First-principles data

Task: estimate the r2SCAN result for the Shockley partial of 90° character in silicon in Fd-3m (Burgers vector 1/6⟨112⟩, line along ⟨110⟩, glide plane (111), core structure: glide set, with the single-period reconstruction, dipole array with cores 19 Å apart) (remark: this method missed its lab check).
Answer: E_core − E_core(lowest structure in r2SCAN) 0.058 eV/Å